Compound  Space group  System  measured  Functional  Remark  Result
hafnium carbide  No. 194  started as NiAs type  HfC (NaCl type, Fm-3m): formation enthalpy = -219 kJ/mol  GGA-PBEsol  -  energy of formation -0.47 eV/atom
α-sodium hydroxide  No. 63  -1.5% uniaxial strain along [010]  -  GGA-PBE  -  lowest optical phonon at the zone centre (negative if imaginary) -236.4 cm⁻¹
Ga2AlAs3  No. 156  +1.2% biaxial strain in the (0001) plane  -  PET-MAD-S 1.6 (machine-learned potential)  -  volume 23.3 Å³/atom
InGaAlN3  Cm  -  -  SevenNet-0 (machine-learned potential)  -  energy of formation -0.57 eV/atom
LaPdSn  No. 216  -  -  DFT-LDA  -  volume 25.2 Å³/atom
Na2GeS3  No. 36  on the lattice of Ag2GeS3  -  PBE0@PBE  -  calculated band gap 4.03 eV
W2MoS6  Cm  -  -  CHGNet 0.3.0+D3(BJ) (machine-learned potential)  -  volume 17.6 Å³/atom
MgSn3O4  No. 8  -  -  GGA-PBE  -  bulk modulus 28 GPa
PtIrSi  Pm  -  -  r²SCAN  -  calculated band gap 0.00 eV
platinum  No. 225  -  shear modulus = 60.9 GPa (annealed), Young's modulus = 171 GPa (face-centered cubic), C11 = 347 GPa (cubic, single crystal, 298 K), C12 = 251 GPa (cubic, single crystal, 298 K)  r²SCAN  -  density of states within about 0.2 eV of the Fermi level 1.747 states/eV per atom; mean Fermi velocity 4.292 10⁵ m/s; shear modulus (Hill average) 54.70 GPa; Young's modulus (Hill average) 153.9 GPa; elastic constant C11 333.4 GPa; elastic constant C12 244.5 GPa
barium iridate  No. 221  -  -  GGA-PBE  -  energy of formation -1.46 eV/atom
BaSr2Ta3O9  No. 123  -  -  GGA-PBE  -  volume 13.6 Å³/atom
Al2PAs  No. 156  -  -  GGA-PBE  -  shear modulus (Hill average) 43.03 GPa; Young's modulus (Hill average) 108.1 GPa; elastic constant C11 136.9 GPa; elastic constant C12 48.65 GPa; elastic constant C13 34.36 GPa
Ru7Pt3  Amm2  +2.4% uniaxial strain along [001], other dimensions held  -  GGA-PBEsol  -  density of states within about 0.2 eV of the Fermi level 1.055 states/eV per atom; energy relative to the unstrained cell 12.37 meV/atom; uniaxial stress, positive in tension 11.67 GPa
tetragonal BiOCl  P4/nmm  -  -  PBE+D3(BJ)  -  shear modulus (Hill average) 30.70 GPa; Young's modulus (Hill average) 78.45 GPa; elastic constant C11 133.3 GPa; elastic constant C12 68.63 GPa; elastic constant C13 37.35 GPa
Li2Ag2SeTe  P4mm  -  -  GGA-PBEsol  doubtful: the gap is so narrow that the bands may be inverted  hole mass (harmonic mean over directions) 0.137 m_e
NaVSeS  No. 187  -  -  DFT-LDA  -  volume 16.7 Å³/atom
Ge2Si  No. 74  -  -  mBJ  -  calculated smallest direct gap 1.019 eV
Zr2Ag  I4/mmm  -  -  DFT-LDA  without LO-TO splitting  top optical phonon 204 cm-1
H12CrP4Cl2I  C2/m  -  -  GGA-PBEsol  doubtful  hole mass (harmonic mean over directions) 2.972 m_e
GeSe  -  sheet  -  GGA-PBE  -  ionization energy 4.28 eV
CoZnTe2  P-4m2  +3% biaxial strain in the (001) plane, other dimensions held  -  B3LYP  -  net moment 0.00 μB/atom
Sn2GeSi7  No. 44  -  -  GGA-PBEsol  -  volume 22.8 Å³/atom
Cr2SSe  No. 99  -  -  PBE+D3(BJ)  -  density 5.237 g/cm³; mean distance to the nearest neighbour 2.324 Å; lattice constant a 3.452 Å; lattice constant c 5.720 Å; mean distance from the Cr site to its 8 nearest neighbours 2.397 Å
γ-silicon nitride  -  -  band gap = 4.8 eV (c (cubic))  PBE+D3(BJ)  -  calculated smallest direct gap 3.469 eV
CuInGeS4  No. 82  +2.4% biaxial strain in the (001) plane, other dimensions held  -  GGA-PBE  -  mean electron mass 0.19 m_e
Pd2Na  No. 194  -  -  GGA-PBE  -  density 7.105 g/cm³; mean distance to the nearest neighbour 2.830 Å; lattice constant a 5.381 Å; lattice constant c 17.59 Å; mean distance from the Na site to its 16 nearest neighbours 3.190 Å
HfZrSn2Se8  -  two-dimensional crystal, +2.4% uniaxial strain along a shortest lattice vector, other dimensions held  -  HSE  -  electron affinity 6.10 eV
TiSiCSn  R3m  -  -  rev-vdW-DF2  -  density of states within about 0.2 eV of the Fermi level 0.702 states/eV per atom; mean Fermi velocity 2.333 10⁵ m/s; spin polarisation near the Fermi level 7.56 %; largest spin moment on one atom 0.071 μB
CoAg2Cu  Pmm2  +3% biaxial strain in the (001) plane  -  MS2  doubtful  mean Fermi velocity 6.186 10⁵ m/s
Be4TaCr  No. 194  -  -  GGA-PBE  -  lattice constant a 4.415 Å; lattice constant c 14.53 Å
Sr2TiRuO6  P4/mbm  -1% biaxial strain in the (001) plane  -  GGA-PBE  -  calculated band gap 0.00 eV